Simulation summary

formula, space group, case, theory, remark, result
(101)-oriented alpha-cristobalite SiO2 with a silanol number of 4.9 OH/nm2 (all single silanols), -, "reaction O-H* + SiH2I2 → O-SiHI2* + H2 (first ligand exchange), simulation cell of area 1.63 nm²", transition-state theory on r²SCAN+rVV10, this method missed its lab check on barriers, log10(k/s⁻¹) from the adsorbed state at 300 °C -0.1; log10(k/s⁻¹) from the adsorbed state at 400 °C 1.7
"Ir(111), with a quarter layer of O in fcc hollows (2×2)", -, "C atom (in CH3Ga; bonded to 3 H and Ga) of reacted GaMe3 (split into CH3Ga (on Ir) and 2 × CH3 (on Ir)), coverage 0.98 per nm²", r²SCAN on r²SCAN+rVV10 geometries, other products may be lower, ground-state Bader charge of C -0.42 e; Bader charge of C with the core hole (hole charge included) -1.20 e; adsorbate Bader electron gain in the core-hole state (overstates charge transfer) 0.76
"AlN(0001), with three F for every four top Al atoms", -, "band of the Al-F stretch of F bonded to Al (3 modes per cell), simulation cell of 1.0 nm²", rev-vdW-DF2, the slab has an unscreened polarization field, intensity-weighted centroid of the harmonic frequencies 783 cm⁻¹
the gas-phase dissociative ionization e⁻ + IO2 → IO⁺ + O + 2 e⁻, -, -, ωB97M-V//ωB97X-D3(BJ), not checked against measurements, "Eth (thermochemical, 0 K) 12.01 eV"
Ga atom inserted into amorphous SiBCN containing 8% H, -, averaged over cells with only the lowest-energy site of each counted, r²SCAN+rVV10 on r²SCAN geometries, not checked against measurements; the glass is a bond-switching model; the guest binds to a flaw of the glass in some cells, (+/0) thermodynamic transition level above the valence band edge 1.38 eV
unsupported 6-cation-layer (001) slab cleaved from ferroelectric o-HfO2 (Pca21), -, "polar axis [001], 1 NH3 added to each side of the 26 Å² surface cell, positive and negative refer to the as-cut polarization", r²SCAN+rVV10, "not checked against measurements; the film left that phase as it relaxed, and what it became depends on the search", "excess normal force per unit width per face along the 5.01 Å cell edge (positive in tension) -8.25 N/m; surface excess stress per side of the slab, at right angles to the 5.01 Å cell axis (negative if compressive) -5.97 N/m; abs. excess shear stress (per face, along the 5.01 Å cell axis) 0.39 N/m"
CHNH* → HCN* + H* on the Si-terminated Mo5Si3(110) surface, -, -, optB88-vdW//rev-vdW-DF2, not checked against measurements, energy of reaction with all species adsorbed separately 0.16 eV
α-GeTe, "R3m, #160", "Sb substituting for Ge (Sb_{Ge}), using elemental reference phases for the atomic chemical potentials", HSE06 hybrid DFT, not checked against measurements, formation energy for EF in the middle of the band gap 0.46 eV; favoured charge state with the Fermi energy at the middle of the band gap 1 e; E_form at the VBM (q = +1) 0.09 eV
titanium substituted for nickel at the (011) twin boundary in MnP-structured NiSi, -, solute coverage of one atom per 0.66 nm², DFT (PBEsol), not checked against measurements, "E_seg at the most stable segregation site, relative to a substitutional site in bulk NiSi (negative if bound) -0.33 eV"
a-InGaZnO4 (cooling rate 3 K/ps), -, "O atom (bonded to 3 Ga; 2.91 Å from the defect) at an O vacancy (charge +2; the missing O was bonded to 3 In; nearest metals In at 1.9 Å, In at 2.3 Å, In at 2.3 Å, Ga at 3.0 Å and Ga at 3.5 Å)", LAK on r²SCAN geometries, such values missed their lab check; a learned potential made the glass, ¹⁷O quadrupole coupling C_Q (eQV_zz/h) 4.77 MHz
unsupported 6-cation-layer (001) slab cleaved from ferroelectric o-ZrO2 (Pca21), -, "polar axis [001], (1×2) surface cell of 53 Å² with 1 × (OH⁻ adsorbed on the P+ surface, H⁺ on the P− surface)", LDA on r²SCAN+rVV10 geometries, not checked against measurements, bulk energy of the parent phase with respect to monoclinic P21/c bulk 40.1 meV per cation
CuAu-ordered GaAlAs2, -, "B substituting for Al (B_{Al}), ordered alloy, chemical potentials referenced to the elemental phases", HSE06 hybrid DFT, not checked against measurements, formation energy for EF in the middle of the band gap 2.04 eV; favoured charge state with the Fermi energy at the middle of the band gap 0.00 e; E_form at the VBM (q = 0) 2.04 eV
beta-Ga2O3, C2/m, "Si on Ga's site next to a vacancy of Ga, charge -1, spin 1/2, on the Ga site with 4 O at a mean 1.84 Å and the Ga site with 4 O at a mean 1.84 Å, about Cs symmetry, nucleus: Si with 6 O at 1.74 to 1.86 Å, part of the defect, 3.82 Å from the atom with the most spin", r²SCAN on HSE06 geometries, this charge is never the stable one, integrated spin magnetization in the atom's Voronoi volume -0.001 electrons
Ir(CH3C(O)CHC(CH2)O)(CO)2* → Ir(CO)2* + CH3C(O)CHC(CH2)O* on the Al/Ir-terminated IrAl(110) surface, -, -, rev-vdW-DF2, this method puts whole depositions too far uphill, energy of reaction with all species adsorbed separately -0.34 eV
gaseous IrHCl2, -, -, r²SCAN-D4//PBE0-D3(BJ), -, triplet → BS singlet spin-state energy ΔE 21.5 kJ mol⁻¹
the gas-phase reaction AsH2Et → AsH2 + Et, -, -, ωB97M-V//PBE0-D3(BJ), -, bond dissociation enthalpy at 298 K 251.2 kJ mol⁻¹; Gibbs free energy of reaction at 298 K and 1 bar 198 kJ mol⁻¹; Gibbs free energy of reaction at 500 K and 1 bar 162 kJ mol⁻¹; Gibbs free energy of reaction at 700 K and 1 bar 126 kJ mol⁻¹
"HfO2, tetragonal, S.G. P42/nmc, 12.5% of cation sites occupied by Ce", -, "fully relaxed, single Hf28Ce4O64 SQS", DFT-LDA, "the tetragonal cell is distorted, and is tetragonal only on average", shortest cell edge in the pseudocubic setting 5.083 Å; length of the middle pseudocubic axis 5.088 Å; longest edge of the pseudocubic cell 5.112 Å
"Cl adsorbed on clean Si(100)-p(2×2) with tilted dimers, 10.2 atoms/nm²", -, "removal of one surface atom as SiCl4(g), cell area 1.18 nm²", HSE06//r²SCAN+rVV10, "not checked against measurements; a rebuilt layer, which a real surface needn't reach; an upper bound", "removal energy at the easiest site found, with any ligands taken from the surface 0.32 eV"
neutral Ar atom interacting with a neutral Rb atom in vacuum, -, "lowest electronic state found, relative to the separated-atom limit", scalar-relativistic PBE0, not checked against measurements, interaction energy at a separation of 3 Å 0.207 eV; interaction energy at a separation of 3.25 Å 0.106 eV; interaction energy at a separation of 3.5 Å 0.059 eV
a-In-Ga-O (cation ratio In:Ga = 3:1), -, "In atom (neighbours O at 2.13, 2.14, 2.16 and 2.18 Å; H at 1.77 Å; nearest metal In at 3.18 Å; 1.77 Å from the defect) at interstitial H (charge -1; as H on metal; nearest metals In at 1.8 Å, In at 2.0 Å, Ga at 3.3 Å, Ga at 3.4 Å and Ga at 3.5 Å)", LAK on r²SCAN geometries, "such values missed their lab check, which had only other elements; a learned potential made the glass; usually not the lowest form at this charge; includes a lasting rearrangement of the glass", ¹¹⁵In quadrupolar coupling constant C_Q -244 MHz; electric field gradient asymmetry parameter 0.21
Ga-doped wurtzite Al0.83Sc0.17N with Ga on 33.3% of cation sites, -, "fully relaxed, single Al24Ga16Sc8N48 SQS", DFT (PBEsol), the same calculation in r2SCAN+rVV10 missed its lab check, in-plane optical dielectric constant (perpendicular to c) 5.39; optical dielectric constant along the c-axis 5.60
orthorhombic LaPd, "Cmcm, #63", "r2SCAN cell and atomic positions, with b > c > a", DFT (PBEsol), -, mean Fermi velocity vF 5.58 ×10⁵ m/s
Si adatom on the Pd/Si-terminated (11-21) surface of Fe2P-type Pd2Si, -, "terminating atoms displaced, lowest energy found at the periodicity of the truncated bulk", r2SCAN meta-GGA, "not checked against measurements; the crystal distorts easily, so it may depend on the cell; the path runs obliquely to this direction", "unstable-mode frequency at the saddle point, across [11-2] (magnitude) 3.2 THz"
rutile SnO2, "P42/mnm, #136", "N-F pair (N_{O}–F_{O}), charge 0, atom: F with 3 Sn at 2.11 to 2.27 Å and 1 N at 2.68 Å, part of the defect", r²SCAN ΔSCF, "such values missed their lab check, which had only other elements", F 1s core-level shift with respect to F_O in the +1 charge state -0.71 eV; initial-state contribution to the F 1s core-level shift relative to substitutional F on the O site in charge state +1 -0.71 eV; final-state component of the F 1s CLS (vs. F_O with q = +1) 0.00 eV
BN, F-43m, "vacancy of N, charge +1, atom: N with 4 B at 1.52 to 1.59 Å, 2.5 Å from the defect", PBEsol ΔSCF on r²SCAN geometries, such values missed their lab check, ΔBE(N 1s) vs. defect-free bulk 0.74 eV
the gas-phase dissociative ionization e⁻ + AlMe2(CF3) → AlMe(CF3) + CH3⁺ + 2 e⁻, -, -, CCSD(T)//ωB97X-D3(BJ), not checked against measurements, "Eth (thermochemical, 0 K) 13.39 eV"
"surface step Si3H8* + Cl* → SiH3SiH2SiH2* + HCl* on δ-Ni2Si(100) terminated by Ni, with Miller indices referred to axes b < a < c", -, -, rev-vdW-DF2, "this method missed its lab check; an adsorbate has partly split; only an estimate, as no saddle converged", E_act vs. separately adsorbed reactants 1.30 eV
"clean strained Ge(001)-(2×1), ε∥ = +1.5%", -, "reaction SiHCl3(g) → SiHCl2* + Cl* (dissociative adsorption; the two halves go to facing atoms of two dimer rows) at whichever two nearby dimer atoms give the lowest path (bare Ge and bare Ge), surface supercell of 2.64 nm²", transition-state theory on RPBE//r²SCAN+rVV10, r2SCAN+rVV10 missed its lab check on barriers, "log rate (base 10, s⁻¹ per free site) with the gas at 1 Torr as the initial state, at 300 °C -4.9; log rate (base 10, s⁻¹ per free site) with the gas at 1 Torr as the initial state, at 400 °C -4.0; log rate (base 10, s⁻¹ per free site) with the gas at 1 Torr as the initial state, at 500 °C -3.3"
amorphous indium gallium zinc oxide with an atomic ratio of In:Ga:Zn = 5:1:6, -, "O atom (neighbours Ga at 1.91 Å (which has 4 O), Zn at 2.01 Å (4 O), In at 2.26 Å (5 O), In at 2.28 Å (5 O); 2.14 Å from the defect) at an O vacancy (charge +2; the missing O was bonded to 1 In, 1 Ga and 2 Zn; nearest metals Zn at 2.0 Å, Ga at 2.1 Å, In at 2.3 Å, Zn at 2.8 Å and Zn at 3.0 Å)", r2SCAN meta-GGA, "not checked against measurements; a learned potential made the glass; without the cell's charged background, about 0.2 eV higher per unit of positive charge; with the core hole its sign may differ", "initial-state O 1s core-level shift (CLS) from the mean O binding energy in the defect-free film 1.33 eV; initial-state contribution to the O 1s binding energy shift, referenced to the same atom with no defect present 1.24 eV"
hexagonal Ba3Al5, "P63/mmc, #194", after r2SCAN structural relaxation, DFT (PBEsol), -, G/A (ballistic) across (0001) 0.257 ×10¹⁵ S/m²; G/A (ballistic) across (10-10) 0.177 ×10¹⁵ S/m²; G/A (ballistic) across (11-20) 0.179 ×10¹⁵ S/m²; G/A (ballistic) across (10-11) 0.202 ×10¹⁵ S/m²
hexagonal SiC, "P63mc, #186", "4H phase, isotropic in-plane tensile strain in (10-10), relaxed along the plane normal", RPBE, -, true stress averaged over the two in-plane directions at ε_biax = 12% 38.0 GPa; true stress averaged over the two in-plane directions at ε_biax = 14% 40.1 GPa
bare W(110), -, "reaction Hf(NEtMe)4 → C12H31HfN4* + H* (by C-H scission; Hf(NEtMe)4 = tetrakis(ethylmethylamido)hafnium) at a full inhibitor layer of trimethoxy(propyl)silane (bound by Si(nPr)(OMe)3 → SiC5H13O2* + CH2O* + ½ H2; 2.0 per nm²), 1.48 nm² cell", r²SCAN+rVV10, "an unconfirmed saddle; the inhibitors move aside, over an unknown barrier", Bader charge of the reacting W atom at the transition state 0.33 e; Bader charge of the reacting C atom at the transition state 0.49 e; Bader charge of the reacting H atom at the transition state -0.29 e